Computed values

cubic ScNi2Pb [Fm-3m, No. 225]
functional: PBEsol+DMFT
largest long-lived d-shell local moment in the paramagnetic state: 0.082 μB
maximum equal-time d-shell moment: 0.958 μB
quasiparticle mass renormalisation: 1.286

rhombohedral CaNiF6 [R-3, No. 148], +3% axial strain in the [1-100] direction
functional: GGA-PBEsol
V/N: 13.3 Å³ per atom

orthorhombic B2NAs [Pmn2_1, No. 31]
functional: MS2
calculated bandgap energy: 0.20 eV

Sc3GaAl2N6 [P-3m1]
functional: r²SCAN
formation enthalpy: -1.56 eV per atom

triclinic Bi4Al3GaO12 [P-1, No. 2]
functional: GGA-PBEsol
m_h* (harmonic average over directions): 1.729 m_0
shear modulus (VRH average): 92.70 GPa
VRH-averaged elastic modulus E: 237.6 GPa
VRH Poisson's ratio: 0.282
longitudinal acoustic velocity (polycrystalline average): 5.862 km s⁻¹

tetragonal Fe4Al3Ge [P4/mmm, No. 123]
functional: r²SCAN
V/N: 11.5 Å³ per atom

Sc2Se2Te [Immm]
functional: r2SCAN+SOC
V/N: 27.0 Å³ per atom

FeAsTe [P21/c], -3% uniaxial strain along [010], other dimensions held
functional: GGA-PBEsol
calculated E_g^dir: 0.797 eV